Relaxed structures from a DFT study of Ga on As's site next to Zn on Ga's site in GaAs (F-43m)

They can include metastable forms and reference structures, such as a clean host or a free molecule. Learned potentials proposed many of the starting structures, and made any amorphous part.

A periodic cell (As127Ga128Zn, charge +1), relaxed in r2SCAN:
256
Lattice="-11.3357 11.3357 11.3357 11.3357 -11.3357 11.3357 11.3357 11.3357 -11.3357" pbc="T T T"
Ga 8.51 11.333 -8.504
As 9.922 9.915 -7.086
Ga 16.997 5.668 -5.665
Ga 8.513 8.493 -5.672
Ga 5.685 11.344 -5.654
As 7.089 9.911 -4.255
As 12.751 9.917 -4.252
As 9.918 12.747 -4.257
As 7.08 15.585 -4.256
As 12.751 4.248 -4.249
As 18.407 4.248 -4.244
As 9.922 7.081 -4.247
As 15.58 7.084 -4.248
Ga 16.993 2.829 -2.829
Ga 8.505 5.661 -2.835
Ga 14.165 5.667 -2.832
Ga 5.675 8.515 -2.826
Ga 11.339 8.501 -2.832
Ga 2.847 11.344 -2.816
Ga 8.509 11.338 -2.828
Ga 5.67 14.173 -2.831
As 1.417 1.42 -1.418
As 18.422 1.419 -1.419
As 4.25 4.248 -1.418
As 9.917 4.243 -1.413
As 15.581 4.251 -1.414
As 1.412 7.081 -1.409
As 7.081 7.076 -1.421
As 12.75 7.084 -1.414
As 4.246 9.911 -1.412
As 9.92 9.92 -1.414
As 7.083 12.751 -1.418
As 4.246 15.585 -1.421
Ga 0 0 -0.002
Ga 2.835 2.83 0.002
Ga 8.508 2.818 0.006
Ga 14.165 2.834 -0.002
Ga 19.833 2.829 0.009
Ga -0.006 5.663 0.01
Ga 5.666 5.661 0.003
Ga 11.334 5.665 -0.001
Ga 16.98 5.666 0.021
Ga 2.83 8.493 0.012
Ga 8.501 8.506 0
Ga 14.162 8.502 0.005
Ga -0.002 11.333 0.009
Ga 5.673 11.339 0.008
Ga 2.837 14.17 0.001
Ga 0.004 17.005 -0.003
As 1.418 -1.416 1.414
As -1.413 1.417 1.418
As 4.255 1.412 1.416
As 9.926 1.391 1.424
As 15.597 1.427 1.411
As 1.419 4.248 1.419
As 7.089 4.243 1.416
As 12.749 4.248 1.417
As -1.42 7.085 1.421
As 4.254 7.081 1.421
As 9.915 7.082 1.414
As 15.572 7.088 1.429
As 1.415 9.916 1.421
As 7.087 9.92 1.419
As 4.244 12.747 1.416
As -1.416 12.753 1.421
As 1.414 15.585 1.415
As 7.072 15.579 1.415
As -1.413 18.42 1.414
Zn 11.145 -2.631 2.643
Ga 2.834 -0.001 2.832
Ga 14.17 0.019 2.818
Ga 0.002 2.833 2.836
Ga 5.668 2.83 2.831
Ga 11.331 2.83 2.829
Ga 17.003 2.84 2.834
Ga -2.838 5.67 2.838
Ga 2.834 5.665 2.837
Ga 8.501 5.665 2.832
Ga 14.16 5.667 2.837
Ga -0.004 8.501 2.838
Ga 5.67 8.501 2.838
Ga 11.333 8.505 2.831
Ga -2.836 11.336 2.834
Ga 2.83 11.332 2.839
Ga 8.508 11.345 2.837
Ga 0.001 14.168 2.836
Ga 5.661 14.167 2.836
Ga -2.824 16.998 2.828
Ga 2.836 17.004 2.83
Ga 0.004 19.836 2.83
Ga 8.508 -0.018 2.859
As 4.248 -1.419 4.248
As 15.597 -1.412 4.217
As 1.418 1.416 4.249
As 12.75 1.415 4.248
As 18.421 1.415 4.242
As -1.42 4.249 4.249
As 4.253 4.248 4.25
As 9.919 4.248 4.247
As 7.087 7.084 4.249
As 12.751 7.087 4.249
As 9.921 9.923 4.248
As 7.08 12.753 4.248
As 4.246 15.587 4.249
As -4.243 18.416 4.246
As 1.417 18.418 4.249
As 7.077 -4.252 4.255
As 9.919 -1.439 4.306
As 7.082 1.414 4.254
As 15.583 4.251 4.251
As 1.415 7.083 4.251
As -1.42 9.92 4.253
As 4.25 9.917 4.25
As -4.252 12.756 4.251
As 1.415 12.751 4.252
As -1.415 15.584 4.253
Ga 11.234 -5.591 5.737
Ga 2.836 -2.835 5.666
Ga 8.467 -2.826 5.693
Ga 14.237 -2.729 5.737
Ga 0.005 -0.003 5.664
Ga 5.659 0.002 5.668
Ga 11.319 0.02 5.669
Ga -2.833 2.834 5.671
Ga 2.832 2.835 5.665
Ga 8.5 2.834 5.664
Ga 14.164 2.837 5.662
Ga -0.004 5.668 5.67
Ga 5.669 5.667 5.664
Ga 11.338 5.667 5.659
Ga -2.84 8.505 5.668
Ga 2.832 8.5 5.67
Ga 8.507 8.502 5.66
Ga -0.002 11.335 5.669
Ga 5.666 11.334 5.669
Ga -2.832 14.165 5.669
Ga 2.83 14.171 5.666
Ga 8.491 14.167 5.683
Ga 0.002 17.001 5.668
As 12.722 -7.066 7.072
As 15.573 -4.274 7.071
As 7.058 -1.409 7.102
As 12.718 -1.412 7.097
As 4.244 1.419 7.082
As 9.912 1.427 7.095
As 15.58 1.413 7.079
As 1.415 4.251 7.08
As 7.087 4.251 7.079
As 12.752 4.251 7.082
As -7.085 7.087 7.085
As -1.422 7.086 7.082
As 4.253 7.084 7.079
As 9.931 7.088 7.071
As -4.253 9.925 7.086
As 1.414 9.917 7.083
As 7.093 9.921 7.074
As -1.418 12.748 7.089
As 4.248 12.754 7.078
As -4.252 15.584 7.084
As 9.83 -4.24 7.161
Ga 11.324 -8.501 8.509
Ga 14.149 -5.683 8.51
Ga 5.651 -2.834 8.513
Ga 11.313 -2.844 8.529
Ga 2.835 -0.001 8.5
Ga 8.495 0.001 8.504
Ga 0.002 2.831 8.495
Ga 5.672 2.829 8.491
Ga 11.335 2.841 8.502
Ga -2.835 5.669 8.5
Ga 2.836 5.668 8.495
Ga 8.522 5.666 8.479
Ga 14.167 5.671 8.498
Ga -5.668 8.508 8.502
Ga -0.001 8.5 8.501
Ga 5.679 8.502 8.485
Ga 11.339 8.503 8.496
Ga -2.831 11.329 8.511
Ga 2.834 11.337 8.493
Ga 8.501 11.334 8.503
Ga -5.668 14.167 8.502
Ga -0.003 14.166 8.502
Ga 8.447 -5.681 8.557
As 9.91 -7.088 9.93
As 4.24 -1.414 9.927
As 9.907 -1.411 9.932
As 1.414 1.417 9.914
As 7.082 1.419 9.92
As 12.744 1.415 9.92
As -1.419 4.243 9.906
As 4.258 4.248 9.905
As 9.922 4.254 9.918
As -4.251 7.082 9.918
As 1.421 7.084 9.911
As 7.117 7.089 9.884
As 12.753 7.087 9.915
As -7.084 9.925 9.916
As -1.411 9.908 9.931
As 4.268 9.927 9.892
As 9.924 9.92 9.914
As -4.25 12.749 9.92
As 1.419 12.749 9.916
As 7.05 -4.246 9.951
Ga 8.493 -2.836 11.346
Ga 0.002 0.009 11.342
Ga 5.669 -0.002 11.335
Ga -2.831 2.84 11.339
Ga 2.849 2.831 11.325
Ga 8.511 2.829 11.331
Ga -5.67 5.669 11.335
Ga 0.007 5.658 11.322
Ga 5.723 5.654 11.281
Ga -8.502 8.505 11.33
Ga 2.859 8.51 11.301
Ga 8.511 8.5 11.327
Ga -5.659 11.329 11.339
Ga 0.025 11.318 11.343
Ga 5.669 11.336 11.33
Ga -2.82 8.479 11.35
As 7.096 4.248 12.744
As 1.43 4.256 12.739
As -7.088 7.086 12.748
As 4.327 7.095 12.664
As 7.098 9.925 12.742
As 7.083 -7.082 12.756
As 1.413 -1.413 12.755
As 7.08 -1.415 12.759
As -1.411 1.434 12.759
As 4.252 1.417 12.751
As -1.403 7.029 12.767
As -4.239 9.908 12.759
As 1.472 9.896 12.754
Ga 2.902 5.745 14.068
Ga 5.695 8.491 14.147
Ga 5.662 -2.832 14.174
Ga 2.833 0.004 14.171
Ga 5.675 2.835 14.158
Ga 0.013 2.86 14.183
Ga -2.848 5.658 14.176
Ga -5.669 8.5 14.168
As 7.081 -4.249 15.588
As 4.249 -1.412 15.589
As 1.416 1.423 15.586
As -1.43 4.256 15.6
As 4.238 4.269 15.556
Ga 1.498 6.903 15.667
Ga 5.663 -5.664 17.002
Ga 2.833 -2.83 17.003
Ga 0.001 0.004 17.003
Ga 5.663 0.009 17.004
Ga 2.822 2.859 16.992
Ga 5.676 5.653 16.983
As 1.419 -1.412 18.419
As -1.418 1.417 18.421
As 4.242 1.436 18.412
Ga 2.834 0.009 19.833

A periodic cell (As127Ga128Zn, charge +1), relaxed in HSE06:
256
Lattice="-11.3671 11.3671 11.3671 11.3671 -11.3671 11.3671 11.3671 11.3671 -11.3671" pbc="T T T"
Ga 11.367 11.364 -11.365
Ga 8.536 11.366 -8.526
As 9.951 9.944 -7.105
Ga 11.371 5.683 -5.684
Ga 17.042 5.683 -5.68
Ga 8.541 8.522 -5.683
Ga 5.706 11.383 -5.671
As 12.787 4.262 -4.262
As 18.457 4.26 -4.255
As 4.263 7.053 -4.261
As 9.951 7.103 -4.258
As 15.623 7.104 -4.26
As 7.109 9.94 -4.266
As 9.945 12.782 -4.268
As 7.101 15.629 -4.264
Ga 11.364 2.843 -2.844
Ga 17.039 2.837 -2.837
Ga 8.53 5.679 -2.844
Ga 14.204 5.684 -2.839
Ga 5.7 8.538 -2.824
Ga 11.37 8.528 -2.837
Ga 2.853 11.383 -2.818
Ga 8.53 11.371 -2.835
Ga 5.686 14.211 -2.838
Ga 2.842 17.054 -2.843
As 1.422 1.42 -1.417
As 7.104 1.419 -1.42
As 18.472 1.423 -1.422
As 4.261 4.26 -1.42
As 9.944 4.257 -1.417
As 15.624 4.264 -1.417
As 1.414 7.101 -1.399
As 7.105 7.094 -1.419
As 12.785 7.105 -1.418
As 4.258 9.94 -1.415
As 9.948 9.95 -1.417
As 7.104 12.787 -1.42
As 4.26 15.629 -1.423
As 1.423 18.474 -1.423
Ga 2.841 2.837 0.005
Ga 8.529 2.829 0.005
Ga 14.204 2.844 -0.003
Ga 19.886 2.836 0.011
Ga -0.011 5.674 0.017
Ga 5.68 5.679 0.006
Ga 11.364 5.683 -0.001
Ga 17.026 5.682 0.024
Ga 2.841 8.521 0.017
Ga 8.526 8.532 0.002
Ga 14.201 8.526 0.006
Ga -0.002 11.366 0.012
Ga 5.689 11.371 0.006
Ga 2.846 14.21 0.002
Ga 0.005 17.052 -0.003
Ga 5.681 17.05 0
As 1.423 -1.421 1.42
As 18.487 -1.411 1.41
As -1.417 1.422 1.424
As 4.266 1.416 1.421
As 9.95 1.398 1.426
As 15.641 1.434 1.415
As 1.423 4.26 1.426
As 7.107 4.257 1.42
As 12.784 4.262 1.42
As -1.425 7.105 1.429
As 4.266 7.103 1.427
As 9.943 7.104 1.419
As 15.615 7.108 1.435
As 1.419 9.944 1.427
As 7.107 9.95 1.424
As -1.419 12.789 1.426
As 4.256 12.782 1.421
As 1.42 15.629 1.42
As 7.092 15.62 1.421
As -1.415 18.472 1.418
Zn 11.128 -2.592 2.604
Ga 5.681 -2.842 2.84
Ga 2.841 0 2.842
Ga 14.192 0.036 2.815
Ga 0.001 2.841 2.847
Ga 5.68 2.843 2.841
Ga 11.357 2.844 2.833
Ga 17.05 2.851 2.843
Ga -2.846 5.685 2.848
Ga 2.84 5.683 2.847
Ga 8.523 5.683 2.84
Ga 14.199 5.684 2.846
Ga -0.003 8.524 2.848
Ga 5.687 8.528 2.846
Ga 11.364 8.528 2.84
Ga -2.841 11.364 2.843
Ga 2.839 11.365 2.847
Ga 8.531 11.377 2.844
Ga 0.004 14.208 2.844
Ga 5.675 14.205 2.842
Ga -2.826 17.041 2.832
Ga 2.843 17.051 2.839
Ga 0.005 19.891 2.84
Ga 8.522 -0.008 2.867
As 15.648 -1.407 4.206
As 7.094 -4.264 4.266
As 4.26 -1.422 4.261
As 9.933 -1.428 4.321
As 1.421 1.42 4.263
As 7.096 1.424 4.267
As 12.784 1.431 4.26
As 18.476 1.423 4.254
As -1.423 4.262 4.263
As 4.262 4.262 4.263
As 9.944 4.262 4.26
As 15.628 4.265 4.264
As -4.266 7.107 4.266
As 1.418 7.103 4.265
As 7.106 7.105 4.261
As 12.786 7.108 4.262
As -1.423 9.946 4.266
As 4.261 9.945 4.263
As 9.948 9.951 4.259
As -4.26 12.787 4.265
As 1.42 12.787 4.265
As 7.099 12.788 4.26
As -1.417 15.627 4.266
As 4.259 15.63 4.261
As -4.242 18.468 4.257
As 1.422 18.47 4.262
Ga 2.842 -2.842 5.683
Ga 8.477 -2.826 5.702
Ga 0.004 -0.002 5.682
Ga 5.67 0.005 5.684
Ga 11.339 0.036 5.668
Ga -2.841 2.843 5.689
Ga 2.838 2.844 5.682
Ga 8.521 2.844 5.68
Ga 14.206 2.85 5.682
Ga -5.686 5.687 5.685
Ga -0.005 5.684 5.686
Ga 5.685 5.684 5.68
Ga 11.37 5.684 5.675
Ga -2.847 8.528 5.686
Ga 2.84 8.525 5.685
Ga 8.53 8.526 5.677
Ga -0.002 11.367 5.685
Ga 5.681 11.366 5.683
Ga -2.838 14.204 5.684
Ga 2.839 14.211 5.681
Ga 8.511 14.2 5.699
Ga 11.214 -5.64 5.822
Ga 14.423 -2.607 5.899
As 12.758 -7.1 7.104
As 1.42 -1.422 7.104
As 7.073 -1.41 7.124
As 12.73 -1.407 7.124
As 4.254 1.424 7.103
As 9.939 1.434 7.117
As 15.625 1.418 7.101
As 1.418 4.263 7.102
As 7.106 4.264 7.1
As 12.788 4.265 7.104
As -7.105 7.107 7.106
As -1.426 7.106 7.104
As 4.264 7.104 7.099
As 9.959 7.108 7.091
As 1.418 9.945 7.103
As 7.112 9.949 7.094
As -4.265 9.951 7.107
As -1.422 12.784 7.109
As 4.26 12.791 7.098
As 9.942 12.784 7.107
As -4.263 15.627 7.104
As 9.836 -4.232 7.2
Ga 11.35 -8.536 8.541
Ga 5.663 -2.842 8.538
Ga 2.84 -0.001 8.524
Ga 8.516 0.002 8.527
Ga -0.001 2.838 8.518
Ga 5.687 2.837 8.515
Ga 11.367 2.851 8.526
Ga -2.843 5.683 8.524
Ga 2.844 5.683 8.518
Ga 8.548 5.682 8.502
Ga -5.684 8.529 8.526
Ga -0.003 8.525 8.524
Ga 5.695 8.525 8.506
Ga 11.371 8.526 8.522
Ga -2.839 11.361 8.535
Ga 2.841 11.372 8.513
Ga 8.522 11.363 8.528
Ga -5.685 14.206 8.525
Ga 8.461 -5.701 8.588
Ga 14.17 -5.706 8.55
Ga 11.339 -2.861 8.572
As 1.417 1.421 9.942
As 7.102 1.423 9.948
As -1.422 4.253 9.935
As 4.269 4.26 9.933
As 9.95 4.266 9.946
As -4.265 7.1 9.945
As 1.423 7.103 9.937
As 7.139 7.111 9.909
As 9.952 9.948 9.943
As -7.103 9.951 9.945
As 4.28 9.957 9.916
As 1.423 12.791 9.939
As 9.936 -7.108 9.96
As 7.066 -4.256 9.982
As 4.25 -1.419 9.955
As 9.934 -1.411 9.963
As 12.778 1.423 9.952
As -1.416 9.936 9.959
Ga 0.004 5.672 11.347
Ga 5.745 5.666 11.304
Ga 2.859 8.542 11.32
Ga 8.515 -2.844 11.38
Ga 0.001 0.01 11.374
Ga 5.685 -0.004 11.366
Ga -2.841 2.847 11.369
Ga 2.856 2.833 11.354
Ga 8.535 2.836 11.362
Ga -8.525 8.528 11.363
Ga -2.832 8.499 11.378
Ga 8.537 8.523 11.358
Ga -5.676 11.361 11.371
Ga 0.024 11.359 11.365
Ga 5.684 11.369 11.36
As 4.356 7.135 12.679
As 7.103 -7.101 12.793
As 1.416 -1.416 12.791
As 7.1 -1.419 12.795
As -1.415 1.439 12.795
As 4.264 1.417 12.785
As 1.435 4.266 12.775
As 7.117 4.259 12.779
As -1.412 7.04 12.798
As -7.106 7.106 12.785
As -4.251 9.936 12.794
As 1.478 9.939 12.776
Ga 2.978 5.727 14.057
Ga 5.678 -2.841 14.214
Ga 2.843 0 14.209
Ga 5.698 2.831 14.194
Ga 0.013 2.86 14.223
Ga -2.863 5.672 14.214
Ga 5.729 8.506 14.182
As 4.261 -1.417 15.633
As 1.419 1.422 15.63
As -1.435 4.266 15.645
As 4.261 4.267 15.601
Ga 1.421 6.752 15.631
Ga 2.828 2.856 17.038
Ga 5.707 5.661 17.013
Ga 2.841 -2.84 17.051
Ga -0.001 0 17.053
Ga 5.68 0.006 17.052
As 1.423 -1.417 18.471
As 4.254 1.438 18.464
Ga 2.842 0.006 19.89

A periodic cell (As127Ga128Zn, charge +1, net moment 2 μB), relaxed in HSE06:
256
Lattice="-11.3671 11.3671 11.3671 11.3671 -11.3671 11.3671 11.3671 11.3671 -11.3671" pbc="T T T"
Zn 11.126 11.127 -11.127
Ga 11.393 8.53 -8.53
Ga 8.53 11.393 -8.53
As 7.106 7.107 -7.107
As 12.791 7.099 -7.099
As 9.952 9.953 -7.12
As 7.099 12.791 -7.099
Ga 5.686 5.686 -5.686
Ga 11.365 5.682 -5.682
Ga 17.043 5.687 -5.687
Ga 8.531 8.531 -5.694
Ga 14.207 8.522 -5.679
Ga 5.682 11.365 -5.682
Ga 11.363 11.363 -5.682
Ga 8.522 14.207 -5.679
Ga 5.687 17.043 -5.687
As 7.103 4.263 -4.263
As 12.787 4.262 -4.262
As 18.463 4.263 -4.263
As 4.263 7.103 -4.263
As 9.944 7.107 -4.267
As 15.628 7.103 -4.259
As 7.107 9.945 -4.267
As 12.786 9.945 -4.262
As 4.262 12.787 -4.262
As 9.945 12.786 -4.262
As 7.103 15.628 -4.259
As 4.263 18.463 -4.263
Ga 5.697 2.837 -2.837
Ga 11.369 2.841 -2.841
Ga 17.043 2.841 -2.841
Ga 2.836 5.698 -2.837
Ga 8.528 5.684 -2.844
Ga 14.205 5.682 -2.841
Ga 5.684 8.528 -2.844
Ga 11.365 8.524 -2.842
Ga 2.841 11.369 -2.841
Ga 8.523 11.366 -2.843
Ga 5.682 14.206 -2.841
Ga 2.84 17.043 -2.841
Ga 1.623 1.624 -1.624
As 7.114 1.42 -1.42
As 12.788 1.42 -1.42
As 18.463 1.421 -1.421
As 4.265 4.266 -1.423
As 9.948 4.264 -1.423
As 15.626 4.263 -1.42
As 1.42 7.114 -1.42
As 7.106 7.106 -1.426
As 12.786 7.105 -1.422
As 4.264 9.948 -1.423
As 9.945 9.945 -1.423
As 1.42 12.788 -1.42
As 7.104 12.786 -1.422
As 4.262 15.626 -1.42
As 1.421 18.463 -1.421
Ga 5.702 0.001 -0.001
Ga 11.369 -0.001 0.001
Ga 17.049 -0.004 0.004
Ga 8.535 2.844 0.001
Ga 14.21 2.838 0
Ga 19.86 2.846 0.013
Ga 0.001 5.702 -0.001
Ga 5.7 5.7 0.018
Ga 11.369 5.683 -0.001
Ga 17.039 5.688 0.001
Ga 2.844 8.535 0.001
Ga 8.527 8.527 0.002
Ga 14.205 8.527 -0.003
Ga -0.001 11.369 0.001
Ga 5.683 11.369 -0.001
Ga 11.366 11.366 -0.002
Ga 2.838 14.21 0.001
Ga 8.526 14.205 -0.003
Ga -0.004 17.049 0.004
Ga 5.688 17.039 0.001
Ga 2.846 19.861 0.013
Ga 2.924 2.924 0.146
As 1.478 -1.421 1.421
As 7.108 -1.425 1.425
As 12.79 -1.422 1.422
As 18.487 -1.414 1.414
As 9.948 1.419 1.421
As 15.629 1.419 1.422
As -1.421 1.478 1.421
As 7.111 4.262 1.423
As 12.786 4.259 1.418
As 18.454 4.275 1.427
As -1.425 7.108 1.425
As 4.262 7.111 1.423
As 9.947 7.104 1.419
As 15.622 7.109 1.421
As 1.419 9.948 1.421
As 7.104 9.947 1.419
As -1.422 12.79 1.422
As 4.259 12.787 1.418
As 1.419 15.629 1.422
As 7.108 15.623 1.421
As -1.415 18.487 1.414
As 4.275 18.454 1.427
As 4.292 1.399 1.461
As 1.399 4.293 1.461
Ga 5.682 -2.844 2.844
Ga 11.365 -2.84 2.84
Ga 17.06 -2.836 2.836
Ga 8.529 0 2.842
Ga 14.209 -0.001 2.843
Ga 11.37 2.838 2.84
Ga 17.045 2.84 2.845
Ga -2.845 5.682 2.844
Ga 8.531 5.688 2.846
Ga 14.21 5.676 2.835
Ga 0 8.529 2.842
Ga 5.688 8.532 2.846
Ga 11.367 8.525 2.838
Ga -2.84 11.365 2.84
Ga 2.838 11.37 2.84
Ga 8.525 11.368 2.838
Ga -0.002 14.21 2.843
Ga 5.676 14.21 2.835
Ga 2.84 17.046 2.845
Ga -2.837 17.061 2.836
Ga 2.846 -0.013 2.874
Ga -0.013 2.846 2.874
Ga 5.709 2.856 2.869
Ga 2.855 5.709 2.869
As 7.105 -4.264 4.264
As 12.792 -4.261 4.261
As 4.275 -1.427 4.28
As 9.948 -1.42 4.263
As 15.634 -1.422 4.26
As 1.421 1.421 4.271
As 7.115 1.414 4.275
As 12.789 1.419 4.263
As -1.427 4.275 4.28
As 4.263 4.263 4.271
As 9.946 4.255 4.258
As 15.626 4.261 4.264
As -4.264 7.105 4.264
As 1.414 7.115 4.275
As 7.103 7.103 4.262
As 12.781 7.092 4.252
As -1.42 9.948 4.263
As 4.255 9.946 4.258
As 9.942 9.942 4.259
As -4.261 12.793 4.261
As 1.419 12.789 4.263
As 7.092 12.782 4.252
As -1.423 15.634 4.26
As 4.261 15.626 4.264
Ga 11.349 -5.667 5.667
Ga 8.521 -2.835 5.679
Ga 14.211 -2.839 5.683
Ga 5.688 -0.001 5.695
Ga 11.368 0.002 5.684
Ga 2.84 2.841 5.691
Ga 8.531 2.843 5.691
Ga 14.207 2.839 5.685
Ga -0.001 5.688 5.695
Ga 5.687 5.687 5.691
Ga 11.366 5.672 5.679
Ga -2.836 8.521 5.679
Ga 2.843 8.532 5.691
Ga 8.522 8.523 5.685
Ga 14.223 8.498 5.658
Ga -5.668 11.349 5.667
Ga 0.002 11.368 5.684
Ga 5.672 11.367 5.679
Ga -2.839 14.211 5.683
Ga 2.838 14.208 5.685
Ga 8.498 14.223 5.658
As 12.79 -7.101 7.101
As 9.944 -4.256 7.105
As 7.108 -1.421 7.112
As 12.79 -1.419 7.103
As 4.262 1.42 7.108
As 9.949 1.419 7.108
As 1.42 4.263 7.108
As 7.103 4.259 7.106
As 12.787 4.259 7.104
As -1.421 7.109 7.112
As 4.258 7.103 7.106
As 9.94 7.087 7.092
As -4.256 9.944 7.105
As 1.419 9.949 7.108
As 7.087 9.94 7.092
As 12.766 9.906 7.074
As -7.102 12.79 7.102
As -1.419 12.79 7.103
As 4.258 12.787 7.104
As 9.906 12.766 7.074
Ga 11.221 -8.442 8.442
Ga -8.443 11.221 8.443
Ga 8.498 -5.658 8.511
Ga 5.676 -2.835 8.524
Ga 11.366 -2.832 8.523
Ga 2.838 -0.001 8.524
Ga 8.526 0.003 8.529
Ga -0.001 2.838 8.524
Ga 5.682 2.841 8.528
Ga 11.366 2.843 8.529
Ga -2.836 5.676 8.524
Ga 2.84 5.682 8.528
Ga 8.522 5.679 8.527
Ga -5.658 8.498 8.511
Ga 0.003 8.527 8.529
Ga 5.678 8.522 8.527
Ga 11.354 8.493 8.521
Ga -2.832 11.366 8.523
Ga 2.842 11.367 8.529
Ga 8.493 11.354 8.521
As 4.259 -1.418 9.948
As 9.946 -1.419 9.948
As 1.42 1.42 9.946
As 7.104 1.422 9.948
As -1.418 4.259 9.948
As 4.262 4.262 9.947
As 9.945 4.262 9.948
As 1.422 7.105 9.948
As 7.099 7.099 9.943
As -1.419 9.947 9.948
As 4.262 9.945 9.948
As 9.946 9.946 9.889
As 9.906 -7.074 9.968
As 7.092 -4.252 9.953
As -4.252 7.092 9.953
As -7.075 9.906 9.968
Ga 8.53 8.53 11.341
Ga 8.525 -2.838 11.367
Ga 5.683 0.001 11.365
Ga 2.841 2.841 11.365
Ga 8.523 2.842 11.369
Ga 0.001 5.683 11.365
Ga 5.682 5.682 11.369
Ga -2.838 8.525 11.367
Ga 2.842 8.524 11.369
As 1.419 -1.421 12.786
As 7.104 -1.419 12.787
As -1.421 1.419 12.786
As 4.264 1.423 12.786
As 1.423 4.264 12.786
As 7.107 4.267 12.79
As -1.419 7.104 12.787
As 4.267 7.107 12.789
Ga 5.688 -2.846 14.203
Ga 2.844 -0.001 14.199
Ga -0.001 2.844 14.199
Ga 5.684 2.844 14.206
Ga -2.846 5.688 14.202
Ga 2.844 5.684 14.206
As 4.262 -1.423 15.623
As 1.42 1.42 15.62
As -1.423 4.262 15.623
As 4.263 4.263 15.631
Ga 0.001 0.001 17.032
Ga 2.836 2.837 17.036
